Computed values

- wurtzite gallium nitride, S on the N site neighboring Cd on the Ga site (S_N–Cd_Ga), charge +1, spin 1/2, about C1 symmetry, nucleus: S with 3 Ga at 2.22 to 2.24 Å and 1 Cd at 2.40 Å, part of the defect, 3.48 Å from the atom with the most spin: PBEsol on HSE06 geometries ³³S NQCC 7.17 MHz, ∫(ρ↑ − ρ↓) dV over the atom's Voronoi cell 0.015 electrons
- diamond cubic Si (space group Fd-3m), Au on Si's site next to S on Si's site, charge +1, spin 1, about C3v symmetry, nucleus: S with 3 Si at 2.32 Å and 1 Au at 2.71 Å, part of the defect, 2.71 Å from the atom with the most spin: PBEsol on HSE06 geometries (remark: the ground state is unsure) ³³S NQCC 18.5 MHz, ∫(ρ↑ − ρ↓) dV over the atom's Voronoi cell 0.024 electrons
- cubic diamond (carbon), H in an interstitial position neighboring S at a substitutional site (H_i–S_C), charge 0, spin 1/2, about Cs symmetry, nucleus: S with 1 H at 1.28 Å and 4 C at 1.71 to 1.78 Å, part of the defect and with the most spin: HSE06 hybrid DFT ³³S NQCC -9.44 MHz, η_Q 0.71, ∫(ρ↑ − ρ↓) dV over the atom's Voronoi cell 0.316 electrons, site-projected net spin of s character (PAW sphere) 0.020 electrons, local p-channel spin population (PAW-sphere projection) 0.130 electrons, d-orbital spin population in the atom's PAW sphere 0.109 electrons
- monoclinic hafnium oxide (space group P2_1/c), S on the O site neighboring Nb on the Hf site (S_O–Nb_Hf), charge 0, spin 1/2, on the O site with 3 Hf at a mean 2.08 Å, about C1 symmetry, nucleus: S with 1 Nb at 2.31 Å and 2 Hf at 2.38 to 2.53 Å, part of the defect, 2.31 Å from the atom with the most spin: PBEsol on HSE06 geometries (remark: the sign means little, as η is near 1) ³³S NQCC -7.64 MHz
- magnesium oxide (space group Fm-3m), S on the O site (S_O), charge +1, spin 1/2, about D2h symmetry, nucleus: S with 6 Mg at 2.31 to 2.33 Å, part of the defect and with the most spin: DD-PBE0 on HSE06 geometries ³³S NQCC -40.9 MHz, ∫(ρ↑ − ρ↓) dV over the atom's Voronoi cell 0.528 electrons
- 4H-silicon carbide (space group P6_3mc), F in an interstitial position neighboring S on the C site (F_i–S_C), 4H polytype, charge 0, spin 1/2, on the hexagonal site of C, about Cs symmetry, nucleus: S with 4 Si at 2.16 to 2.25 Å and 1 F at 2.26 Å, part of the defect, 2.16 Å from the atom with the most spin: DD-PBE0 on HSE06 geometries (remark: probably depends on the cell's size; a mean over unlike nuclei or directions) ³³S NQCC 5.22 MHz, ∫(ρ↑ − ρ↓) dV over the atom's Voronoi cell 0.024 electrons
- ZB gallium arsenide, H in an interstitial position neighboring S on the As site (H_i–S_As), charge +1, spin 1/2, about C3v symmetry, nucleus: S with 1 H at 1.60 Å and 3 Ga at 2.45 Å, part of the defect and with the most spin: HSE06 hybrid DFT (remark: this charge is never the stable one) ³³S NQCC -4.53 MHz, η_Q 0.00, ∫(ρ↑ − ρ↓) dV over the atom's Voronoi cell 0.329 electrons, site-projected net spin of s character (PAW sphere) 0.020 electrons, local p-channel spin population (PAW-sphere projection) 0.205 electrons, d-orbital spin population in the atom's PAW sphere 0.004 electrons